Computed values

MACE-MPA-0 (machine-learned potential) run on monoclinic Hg (C2/m) finished: energy relative to the P6/mmm phase = -5.03 meV per atom
RPBE run on tetragonal WS3 (P4/ncc) (remark: doubtful: it includes the strain energy of another functional's geometry) finished: energy relative to the P6/mmm phase = -241.0 meV per atom
PET-OMat-S (machine-learned potential) run on β-Ti finished: energy relative to the P6/mmm phase = 106.0 meV per atom
rev-vdW-DF2 run on cubic WO3 (Pm-3m) finished: energy relative to the P6/mmm phase = -7.41 meV per atom
GGA-PBEsol run on Cd2Bi (Fmmm) (remark: doubtful: it includes the strain energy of another functional's geometry) finished: energy relative to the P6/mmm phase = -39.10 meV per atom
PET-OMat-S (machine-learned potential) run on Nb (Im-3m) finished: energy relative to the P6/mmm phase = -214.1 meV per atom